Within DFT (r2SCAN), ScMnRhPd (space group F-43m) is found to have a permittivity at 633 nm (ε1) of -4.1 and a permittivity at 633 nm (ε2) of 13. Within DFT (r2SCAN), BaYAuSi3 (space group Fmmm) is found to have a permittivity at 633 nm (ε1) of 9.9 and a permittivity at 633 nm (ε2) of 20. Within r²SCAN+rVV10, CaLaBiO (space group P4/nmm) is found to have a permittivity at 633 nm (ε1) of 12 and a permittivity at 633 nm (ε2) of 2.4. Within DFT (r2SCAN), CuSi (space group Pnma) is found to have a permittivity at 633 nm (ε1) of 20 and a permittivity at 633 nm (ε2) of 31. Within DFT (r2SCAN), Ca2Au2In3Al (space group Cm) is found to have a permittivity at 633 nm (ε1) of -1.6 and a permittivity at 633 nm (ε2) of 22. La2RhCu2 (space group C2/m) was studied in DFT (r2SCAN), where its permittivity at 633 nm (ε1) equals -0.78 and its permittivity at 633 nm (ε2) equals 19. Y6AuSe2S3 (space group C2/m) was studied in DFT (r2SCAN), where its permittivity at 633 nm (ε1) equals -6.0 and its permittivity at 633 nm (ε2) equals 11. Within DFT (r2SCAN), Hf2ZrCo (space group Pnma) is found to have a permittivity at 633 nm (ε1) of -1.1 and a permittivity at 633 nm (ε2) of 23. Within DFT (r2SCAN), Zr2CuAl (space group Amm2) is found to have a permittivity at 633 nm (ε1) of 0.35 and a permittivity at 633 nm (ε2) of 15. Within DFT (r2SCAN), YMgPd2As2 (space group P63/mmc) is found to have a permittivity at 633 nm (ε1) of 6.3 and a permittivity at 633 nm (ε2) of 9.8. Within DFT (r2SCAN), La6CoGa2 (space group P-62m) is found to have a permittivity at 633 nm (ε1) of -9.2 and a permittivity at 633 nm (ε2) of 26. Sr2Sn2As2P (space group C2/m) was studied in r²SCAN+rVV10, where its permittivity at 633 nm (ε1) equals 9.5 and its permittivity at 633 nm (ε2) equals 9.0. Nb3Ga2N (space group P4132) was studied in DFT (r2SCAN), where its permittivity at 633 nm (ε1) equals 3.5 and its permittivity at 633 nm (ε2) equals 25. Within DFT (r2SCAN), delta-Ni2Al3 is found to have a permittivity at 633 nm (ε1) of 2.5 and a permittivity at 633 nm (ε2) of 14. Within DFT (r2SCAN), Ca2Zn3Ga4Ge (space group P-4m2) is found to have a permittivity at 633 nm (ε1) of 1.1 and a permittivity at 633 nm (ε2) of 30. Within DFT (r2SCAN), PdPt8Al2 (space group C2/m) is found to have a permittivity at 633 nm (ε1) of -13 and a permittivity at 633 nm (ε2) of 23.